DFT results

Formula, Case, Theory, Remark, Result
"the aqueous cleavage of the Si-H bond of Si(OH)-H on an edge of a ten-atom cage cut from silicon and capped with H, as on a (100) face (a cluster model of silicon) by HF", "3 further explicit waters, etchant at 1 mol/L, associative path", ωB97M-V/SMD//B3LYP-D4, this method missed its lab check, "Gibbs energy of the reactant complex relative to the separated reactants (25 °C) 17.6 kJ/mol; Gibbs energy of the first transition state relative to the separated reactants (Si-F forms and 2 H transfers, 25 °C) 53.6 kJ/mol; Gibbs energy of the intermediate relative to the separated reactants (adduct, 25 °C) 52.2 kJ/mol; Gibbs energy of the second transition state relative to the separated reactants (Si-H breaks and H transfer, 25 °C) 65.5 kJ/mol; Gibbs energy of the product complex relative to the separated reactants (25 °C) -72.2 kJ/mol"
aqueous oxidation of the Si-H bond of Si-H on the dimer of a nine-atom cage cut from Si(100) and capped with H (a cluster model of silicon) by peracetic acid, "3 further explicit waters, etchant at 1 mol/L, one-step oxidation", r2SCAN-D4/SMD//B3LYP-D4, this method missed its lab check, "Gibbs energy of the reactant complex relative to the separated reactants (25 °C) 25.3 kJ/mol; Gibbs energy of the transition state relative to the separated reactants (Si-O forms, H-O forms, Si-H breaks, O-O breaks and 2 H transfers, 25 °C) 71.2 kJ/mol; Gibbs energy of the product complex relative to the separated reactants (25 °C) -381.9 kJ/mol"
"cleavage of the Si–O bond in Si(CH3)2(OH)-OSiH3, a molecular model of low-k organosilicate glass, by aqueous HF", "3 further explicit waters, etchant at 1 mol/L, associative path", ωB97M-V/C-PCM//B3LYP-D4, this method missed its lab check, "Gibbs energy of the reactant complex relative to the separated reactants (25 °C) 24.1 kJ/mol; Gibbs energy of the first transition state relative to the separated reactants (Si-F forms and 3 H transfers, 25 °C) 95.1 kJ/mol; Gibbs energy of the first intermediate relative to the separated reactants (adduct, 25 °C) 78.5 kJ/mol; Gibbs energy of the second intermediate relative to the separated reactants (adduct, 25 °C) 84.3 kJ/mol; Gibbs energy of the product complex relative to the separated reactants (25 °C) 11.4 kJ/mol"
the aqueous cleavage of the Ge-Si bond of GeH2(SiH3)-SiH3 (a cluster model of SiGe) by NH2O⁻, "3 further explicit waters, etchant at 1 mol/L, direct path with no adduct", ωB97M-V/SMD//B3LYP-D4, this method missed its lab check, "Gibbs energy of the reactant complex relative to the separated reactants (25 °C) 29.3 kJ/mol; Gibbs energy of the intermediate relative to the separated reactants (with the bond broken and a new group on the center, 25 °C) 100.8 kJ/mol; Gibbs energy of the second transition state relative to the separated reactants (Ge-O forms and H transfer, 25 °C) 126.1 kJ/mol; Gibbs energy of the product complex relative to the separated reactants (25 °C) 22.4 kJ/mol"
the aqueous cleavage of the Si-N bond of Si(NH2)3-N(SiH3)2 (a cluster model of silicon nitride) by acid hydrolysis with H3O⁺, "3 further explicit waters, etchant at 1 mol/L, associative path", DLPNO-CCSD(T)/CBS//B3LYP-D4 plus ωB97M-V/SMD solvation, this method missed its lab check, "Gibbs energy of the reactant complex relative to the separated reactants (25 °C) -18.2 kJ/mol; Gibbs energy of the first transition state relative to the separated reactants (Si-O forms, 25 °C) 0.5 kJ/mol; Gibbs energy of the first intermediate relative to the separated reactants (adduct, 25 °C) -16.8 kJ/mol; Gibbs energy of the second transition state relative to the separated reactants (3 H transfers, 25 °C) 14.3 kJ/mol; Gibbs energy of the second intermediate relative to the separated reactants (adduct, 25 °C) -75.1 kJ/mol; Gibbs energy of the third transition state relative to the separated reactants (Si-O forms and 2 H transfers, 25 °C) 1.3 kJ/mol"
aqueous cleavage of the Si-O bond of Si(CH2Cl)(OH)2-OSiH3 (a cluster model of a low-k film or a silane's monolayer) by water (helped by H3PO4), "3 further explicit waters, etchant at 1 mol/L, associative path", PBE0-D3(BJ)/SMD//B3LYP-D4, this method missed its lab check, "Gibbs energy of the reactant complex relative to the separated reactants (25 °C) 9.6 kJ/mol; Gibbs energy of the intermediate relative to the separated reactants (adduct, 25 °C) 83.8 kJ/mol; Gibbs energy of the product complex relative to the separated reactants (25 °C) 26.1 kJ/mol"
"breaking of the Si-O bond in a cluster model of SiO2, Si(OH)2F-OSi(OH)3, on reaction with OH⁻ in the aqueous phase", "2 further explicit waters, etchant at 1 mol/L, associative path", r2SCAN-D4/SMD//B3LYP-D4, this method missed its lab check, "Gibbs energy of the reactant complex relative to the separated reactants (25 °C) -52.8 kJ/mol; Gibbs energy of the first transition state relative to the separated reactants (Si-O forms and H transfer, 25 °C) -18.0 kJ/mol; Gibbs energy of the intermediate relative to the separated reactants (adduct, 25 °C) -51.8 kJ/mol; Gibbs energy of the second transition state relative to the separated reactants (Si-O breaks, 25 °C) -15.0 kJ/mol; Gibbs energy of the product complex relative to the separated reactants (25 °C) -40.9 kJ/mol"
the aqueous oxidation of the Si-H bond of Si(OH)2F-H by HO2⁻, "3 further explicit waters, etchant at 1 mol/L, multistep oxidation", ωB97M-V/C-PCM//B3LYP-D4, this method missed its lab check, "Gibbs energy of the reactant complex relative to the separated reactants (25 °C) -32.3 kJ/mol; Gibbs energy of the first transition state relative to the separated reactants (Si-O forms, 25 °C) 3.0 kJ/mol; Gibbs energy of the intermediate relative to the separated reactants (adduct, 25 °C) -33.6 kJ/mol; Gibbs energy of the product complex relative to the separated reactants (25 °C) -470.0 kJ/mol"
aqueous cleavage of the Hf-O bond of Hf(OH)3-OAl(OH)2(H2O) (a cluster model of doped or mixed HfO2) by H2O2 (keeping its O-O bond), "3 further explicit waters, etchant at 1 mol/L, a path on which the metal first binds the new group", PBE0-D3(BJ)/SMD//B3LYP-D4, "this method missed its lab check; includes the metal's uptake of water; the metal may hold too few waters; forms with a further bridge, which can be much lower, were left out", "Gibbs energy of the reactant complex relative to the separated reactants (25 °C) -71.2 kJ/mol; Gibbs energy of the first transition state relative to the separated reactants (Hf-O forms, 25 °C) -29.0 kJ/mol; Gibbs energy of the first intermediate relative to the separated reactants (with the bond whole and a new group other than water on the metal, 25 °C) -57.1 kJ/mol; Gibbs energy of the second transition state relative to the separated reactants (H transfer, 25 °C) -46.9 kJ/mol; Gibbs energy of the second intermediate relative to the separated reactants (with the bond whole and a new group other than water on the metal, 25 °C) -75.5 kJ/mol; Gibbs energy of the third transition state relative to the separated reactants (Hf-O forms and 3 H transfers, 25 °C) -53.6 kJ/mol"
cleavage of the Si–N bond by aqueous F⁻ in the Si(CH3)3-NHSiH3 cluster model of SiCN, "3 further explicit waters, etchant at 1 mol/L, direct path with no adduct", r2SCAN-D4/SMD//B3LYP-D4, this method missed its lab check, "Gibbs energy of the reactant complex relative to the separated reactants (25 °C) 29.2 kJ/mol; Gibbs energy of the transition state relative to the separated reactants (Si-F forms, Si-N breaks and H transfer, 25 °C) 95.8 kJ/mol; Gibbs energy of the product complex relative to the separated reactants (25 °C) 53.8 kJ/mol"
aqueous cleavage of the Si-O bond of Si(OSi(OH)3)(OH)2-OSi(OH)3 (a cluster model of SiO2) by F⁻, "3 further explicit waters, etchant at 1 mol/L, associative path", PBE0-D3(BJ)/SMD//B3LYP-D4, this method missed its lab check, "Gibbs energy of the reactant complex relative to the separated reactants (25 °C) -19.9 kJ/mol; Gibbs energy of the first transition state relative to the separated reactants (Si-F forms, 25 °C) 30.6 kJ/mol; Gibbs energy of the intermediate relative to the separated reactants (adduct, 25 °C) 8.7 kJ/mol; Gibbs energy of the second transition state relative to the separated reactants (Si-O breaks, 25 °C) 43.3 kJ/mol; Gibbs energy of the product complex relative to the separated reactants (25 °C) 4.5 kJ/mol"
the aqueous cleavage of the Si-N bond of Si(NHSiH3)(OSiH3)(OH)-NHSiH3 (a cluster model of silicon oxynitride) by H3PO4, "3 further explicit waters, etchant at 1 mol/L, associative path", ωB97M-V/SMD//B3LYP-D4, this method missed its lab check, "Gibbs energy of the reactant complex relative to the separated reactants (25 °C) 30.5 kJ/mol; Gibbs energy of the first transition state relative to the separated reactants (Si-O forms, 25 °C) 45.0 kJ/mol; Gibbs energy of the intermediate relative to the separated reactants (adduct, 25 °C) 5.6 kJ/mol; Gibbs energy of the second transition state relative to the separated reactants (Si-N breaks, 25 °C) 19.7 kJ/mol; Gibbs energy of the product complex relative to the separated reactants (25 °C) -27.2 kJ/mol"